Calculated properties

According to r²SCAN, vacant O site near the boundary between Al$_2$O$_3$ and GaN(0001) (1.1 Å inside the amorphous Al$_2$O$_3$ from interface 1, where it meets the Ga face (0001) of GaN, site with bonds to 2 Al and 1 Ga) (remark: one site in one model; a metastable level in HSE06; includes a wider rearrangement of the stack; not converged with the cell's size; a lower structure may be missing; the same calculation in HSE06 missed its lab check) has an ε(+2/+1) − E$_{VBM}$, GaN of 1.85 eV.

At the HISS level, an N vacancy near the interface of SiO$_2$ on polar GaN surfaces (interface 2: N-polar GaN(000$\bar{1}$) against SiO$_2$, site 5.9 Å into GaN with 4 Ga neighbours) (remark: one site in one model; a metastable level in HSE06; not converged with the cell's size; an unsure charge correction; the same calculation in HSE06 missed its lab check) shows an ε(+3/+2) − E$_{VBM}$, GaN of 1.20 eV.